Simulation summary

the bismuth chromium iodide BiCrI6 (C2, #5) was studied in LAK (remark: doubtful: it includes the strain energy of another functional's geometry), where its formation energy from the elements equals -0.74 eV/atom.

Ni3C (nickel carbide) (P6_322, #182) was studied in r2SCAN+rVV10, where its density of states within about 0.2 eV of the Fermi energy equals 0.615 states/eV per atom.